[BEEF-vdW] Y2VAsO8 in I-4m2, neutral Y vacancy (site 1 of 2), 36-atom cell, from the pure elements (remark: doubtful: it includes the strain energy of another functional's geometry): ΔEf = 15.50 eV
[r2SCAN] Ga3Al3P4As2 in Cm, neutral Ga vacancy (site 3 of 3), 36-atom cell, from the pure elements: ΔEf = 4.35 eV
[r2SCAN] Ru4Zn2GaGe in P4/mmm, neutral Zn vacancy (site 1 of 2), 32-atom cell, from the pure elements: ΔEf = 2.00 eV
[MACE-MPA-0 (machine-learned potential)] tetragonal YbCoIn5 in P4/mmm, neutral vacant ytterbium site (Va_{Yb}), 28-atom supercell, referenced to the pure elements: ΔEf = 1.94 eV
[PET-OMAD-S (machine-learned potential)] monoclinic AgTl3Te2 in P2_1/c, neutral thallium on the silver site (Tl_{Ag}), 24-atom supercell, referenced to the pure elements: ΔEf = 0.23 eV
[r2SCAN+D4] trigonal CsRbCd2P2 in P-3m1, neutral cadmium on the phosphorus site (Cd_{P}), 24-atom supercell, referenced to the pure elements (remark: doubtful): ΔEf = 2.32 eV
[PET-OMat-S (machine-learned potential)] ZrI2, neutral vacant zirconium site (Va_{Zr}) in a sheet, 36-atom supercell, I-rich conditions: ΔEf = -2.24 eV
[r2SCAN+SOC] triclinic MgPbSe2 in P-1, neutral fluorine in an interstitial position (F_{i}), 32-atom supercell, referenced to the pure elements (remark: doubtful: it includes the strain energy of another functional's geometry): ΔEf = -2.99 eV